DFT results

Formula; Space group; System; Theory; Remark; Adsorption energy per F atom (against ½ F2, negative if bound, without zero-point energy) [eV]
MoP; P-6m2; freestanding 1.13 nm (11-20) film, 7 atomic layers thick, top surface covered by an ordered fluorine overlayer at 5.6 atoms nm⁻²; RPBE on rescaled r2SCAN geometries; not checked against measurements; -3.86